Li2Ca2SbBi (P-6m2) by HSE06 hybrid DFT => atomic volume 25.4 A^3/atom
TmBi2O4Br (P4/mmm), +1.5% biaxial strain in the (001) plane, other dimensions held by HSE06 hybrid DFT => magnetic moment 0.25 μ_B/atom
Li2TeI6 (P-31m) by MACE-MPA-0+D3(BJ) (machine-learned potential) => lowest zone-center optical phonon frequency (negative if imaginary) 48.06 cm-1
NbSi3C3Sn (Pm) by DFT-LDA => mean density of states in a window of roughly ±0.2 eV centred on EF 0.348 states/eV per atom
Au2IrRu (I-4m2) by LDA (VWN) => mean density of states in a window of roughly ±0.2 eV centred on EF 1.270 states/eV per atom, average electron speed at the Fermi level 2.595 10⁵ m/s
BeCd2MgS4 (Pm) by r2SCAN meta-GGA (remark: without LO-TO splitting) => highest phonon wavenumber at q = 0 (without LO–TO splitting) 523 cm-1
Ag2Au (Immm) by LAK => mean density of states in a window of roughly ±0.2 eV centred on EF 0.238 states/eV per atom, average electron speed at the Fermi level 12.97 10⁵ m/s
Pb4CdTe2Se3 (Cm) by BEEF-vdW => atomic volume 32.6 A^3/atom
Mg3BeSeS3 (Cm) by PET-OMat-S (machine-learned potential) => Debye temperature (elastic) 361.6 K
TaLaN2O (Pmc21) by r²SCAN+rVV10 => atomic volume 13.2 A^3/atom
ScInZr4N6 (C2/m) by HISS => calculated Eg 0.00 eV
Si3Ge (C2/m) by r²SCAN+SOC => enthalpy of formation 0.02 eV/atom
InZrSc (P63/mmc) by DFT (PBEsol) => bulk resistivity × MFP, basal plane 18.45 10⁻¹⁶ Ω m², c-axis resistivity–mean free path product 6.385 10⁻¹⁶ Ω m², ν (Hill average) 0.283, polycrystalline P-wave velocity 4.844 km s⁻¹, polycrystalline transverse sound velocity 2.664 km s⁻¹, Debye temperature (elastic) 316.7 K
GePtO4 (I41md) by SevenNet-l3i5 (machine-learned potential) (remark: without LO-TO splitting) => highest phonon wavenumber at q = 0 (without LO–TO splitting) 747 cm-1
CdMgO2 (R-3m) by RPA@r²SCAN => enthalpy of formation -2.10 eV/atom
Al3Ga2P3Sb2 (R3m) by PET-OMAD-S (machine-learned potential) => lowest zone-center optical phonon frequency (negative if imaginary) 35.98 cm-1
AlLuSi (I41md) by SevenNet-l3i5 (machine-learned potential) => enthalpy of formation -0.51 eV/atom
Ru3Zr2Hf (P4/mmm), ε = -4.5% along [001], all other strain components zero by OFR2 => mean density of states in a window of roughly ±0.2 eV centred on EF 0.297 states/eV per atom, strain energy Es 44.71 meV atom⁻¹, uniaxial normal stress (compression negative) -19.08 GPa
Ag2BaGe2 (I4/mmm) by HSE06 hybrid DFT (remark: doubtful: it includes the strain energy of another functional's geometry) => enthalpy of formation -0.33 eV/atom
NiCs2F5 (P4/mmm), -3.6% axial strain in the [001] direction by r²SCAN+rVV10 => magnetic moment 0.00 μ_B/atom
ZrAl2O5 (Cmcm), -1% isotropic strain within the (001) plane by sX-LDA => calculated minimum vertical band gap 6.490 eV
Hf2GaC (P63/mmc) by r2SCAN meta-GGA => atomic volume 16.2 A^3/atom
LiNiBa2 (R3m) by AM05 => mean density of states in a window of roughly ±0.2 eV centred on EF 1.014 states/eV per atom, average electron speed at the Fermi level 2.513 10⁵ m/s
Hf2GeN (P63/mmc) by DFT (PBEsol) => mean density of states in a window of roughly ±0.2 eV centred on EF 0.350 states/eV per atom, polycrystalline shear modulus in the Voigt-Reuss-Hill approximation 95.29 GPa, aggregate Young's modulus Y (VRH) 243.4 GPa, stiffness matrix element C11 274.1 GPa, stiffness matrix element C12 108.0 GPa, stiffness matrix element C13 147.4 GPa
In4PtPd7 (P-1) by vdW-DF-cx => mean density of states in a window of roughly ±0.4 eV centred on EF 0.343 states/eV per atom
layered hexagonal MoMgN2, +1% axial strain in the [0001] direction by vdW-DF-C09 => strain energy Es 1.495 meV atom⁻¹, uniaxial normal stress (compression negative) 4.931 GPa
CuSi2P3 (Imm2), at 6 gigapascals by r2SCAN meta-GGA => longest center-to-vertex distance in the Cu coordination polyhedron 2.220 Å, volume change -4.952 %
SrLi2PtPb (I4mm) by HSE06 hybrid DFT => bulk modulus B0 36 GPa
wurtzite CdSe, at 0.5 gigapascals by DFT-LDA => calculated Eg 0.34 eV; vs measured: CdSe (α, P63mc) at ambient pressure: band gap = 1.74 eV (298 K)
fergusonite YNbO4 (C2/c) by MACE-MPA-0 (machine-learned potential) => enthalpy of formation -3.27 eV/atom
Hf2Hg3Cs2S8 (P-1) by DFT (PBEsol) => bulk modulus B0 17 GPa
Mg3HgTe4 (P-43m) by DFT-LDA => optical birefringence (extraordinary minus ordinary) 0.000